First-principles data

Formula & Symmetry & Functional & R2SCAN gap with the coupling [eV] \\
\hline
cubic AlAsTe & No. 198 & r2SCAN + spin-orbit coupling & 0.65 \\
triclinic C$_8$H$_{16}$BaN$_4$O$_9$S$_2$ & No. 2 & r2SCAN + spin-orbit coupling & 3.21 \\
orthorhombic GaAlS$_3$ & No. 62 & r2SCAN + spin-orbit coupling & 3.22 \\
K2CuAs & Cmcm & r2SCAN + spin-orbit coupling & 1.35 \\
stillwellite-type barium borophosphate & - & r2SCAN + spin-orbit coupling & 6.40 \\
triclinic Rb$_3$H$_2$I$_3$ & No. 2 & r2SCAN + spin-orbit coupling & 4.28 \\
monoclinic GeAsSe & No. 12 & r2SCAN + spin-orbit coupling & 0.67 \\
hexagonal KCuTe & No. 194 & r2SCAN + spin-orbit coupling & 1.04 \\
cubic Cs$_2$CeUSe$_6$ & No. 225 & r2SCAN + spin-orbit coupling & 0.11 \\
Si2C2H3Cl5 & P-1 & r2SCAN + spin-orbit coupling & 5.70 \\
KHgIBr2 & P21/m & r2SCAN + spin-orbit coupling & 2.29 \\
triclinic Al$_2$Si$_4$O$_{10}$(O$_2$) & No. 2 & r2SCAN + spin-orbit coupling & 3.89 \\